OH-terminated a-SiO2, 4.1 OH/nm², etch step (*O)2SiF2 + HF(g) + H2O(g) → (*O)SiF3 + *OH + H2O(g) (HF breaking the Si-O back bond, with H2O as the proton's relay; once the site has reacted with 1 HF), starting geometry around one Si atom: Si-F bonds of 1.57 and 1.58 Å, Si-O bonds of 1.59 and 1.61 Å, in a cell of 1.45 nm² by r2SCAN+rVV10 (remark: this method missed its lab check on barriers; one patch of a glass that a learned potential made; one site of one small amorphous model; the surface is metastable, as it has a lower form) => activation energy Ea, referenced to the adsorbed state 0.49 eV, energy of the transition state relative to the isolated reactants -0.93 eV, activation energy of the reverse reaction, measured from the adsorbed products 0.27 eV, Ea,overall (largest rise from any state to a later one, incl. desorption) 0.76 eV
H-covered Si(001)-2×1, reaction Si2H6(g) + H* → Si2H5* + H2(g) (exchange with a surface group; the molecule's Si atom gives one of its own H atoms to the leaving group, and takes the surface's) at a surface Si atom, surface supercell of 2.36 nm² by ωB97M-V//r2SCAN+rVV10 (remark: not checked against measurements) => Ea (relative to the adsorbed state) 2.33 eV, apparent activation energy (TS relative to the separated reactants) 1.84 eV, reverse reaction barrier relative to the adsorbed product state 2.21 eV, Ea,overall incl. desorption (largest energy increase from any state to a later one) 2.33 eV